| formula | symmetry | case | method | remark | result |
|---|---|---|---|---|---|
| silicon | #227 | ordered alloy with B substituting for 1 of 8 Si atoms, charge-neutral Si7B cell with P-43m symmetry, sheared on the (111) plane in the [11-2] direction, remaining stresses relaxed to zero | r2SCAN | - | ΔV/V0 at shear strain γ = 1.4% 0.0 %; ΔV/V0 at shear strain γ = 3.5% 0.0 %; ΔV/V0 at shear strain γ = 7% -0.2 %; ΔV/V0 at shear strain γ = 10.5% -0.4 %; ΔV/V0 at shear strain γ = 14% -0.6 %; ΔV/V0 at shear strain γ = 17.5% -0.9 % |
| cadmium telluride | #216 | [100] tensile deformation with full transverse and shear relaxation | r2SCAN | - | volume change at 30% tensile strain 8.4 % |
| InP | F-43m | ordered alloy with S on 1 of 8 P sites, neutral In8P7S cell of symmetry F-43m, in shear on (111) along [11-2], other stresses relaxed | r2SCAN | - | ΔV/V0 at shear strain γ = 21% -2.6 %; ΔV/V0 at shear strain γ = 24.5% -3.3 %; ΔV/V0 at shear strain γ = 28% -4.1 %; ΔV/V0 at shear strain γ = 31.5% -5.0 %; ΔV/V0 at shear strain γ = 35% -5.9 %; ΔV/V0 at shear strain γ = 38.5% -7.0 % |
| nickel monosilicide | #62 | MnP prototype, b < a < c setting, uniaxial deformation normal to the (100) plane, in-plane lattice fixed | r2SCAN | - | volume change at 1.2% tensile strain 1.2 %; volume change at 3% tensile strain 3.0 %; volume change at 6% tensile strain 6.0 %; volume change at 9% tensile strain 9.0 %; volume change at 12% tensile strain 12.0 %; volume change at 15% tensile strain 15.0 % |
| CoSi2 | Fm-3m | fluorite-type structure, under a constant hydrostatic pressure of 4 GPa, in tension along [111], other stresses relaxed, stress and strain counted from the hydrostatic state | r2SCAN | the structure may change to another form before the highest stress | volume change at 9.4% tensile strain 3.1 %; volume change at 10% tensile strain 3.3 %; volume change at 12.5% tensile strain 4.4 %; volume change at 15% tensile strain 5.8 %; volume change at 17.5% tensile strain 7.2 %; volume change at 20% tensile strain 8.6 % |
| tungsten | #229 | tensile axis [111], superimposed isotropic tension held at 2 GPa, remaining stresses relaxed, with the hydrostatically expanded crystal as the stress and strain reference | r2SCAN | - | volume change at 1% tensile strain 0.4 %; volume change at 2.5% tensile strain 1.0 %; volume change at 5% tensile strain 2.0 %; volume change at 7.5% tensile strain 3.0 %; volume change at 10% tensile strain 4.0 %; volume change at 12.5% tensile strain 5.1 % |
| germanium | #227 | pure shear stress on the (001) plane in the [100] direction | r2SCAN | - | ΔV/V0 at shear strain γ = 1.4% 0.0 %; ΔV/V0 at shear strain γ = 3.5% 0.0 %; ΔV/V0 at shear strain γ = 7% 0.2 %; ΔV/V0 at shear strain γ = 10.5% 0.4 %; ΔV/V0 at shear strain γ = 14% 0.6 %; ΔV/V0 at shear strain γ = 17.5% 0.6 % |
| silica | #152 | low-quartz structure, compression ∥ [0001], zero lateral and shear stresses | r2SCAN | past the first instability in r2SCAN | relative volume change at 24% compressive strain -3.5 % |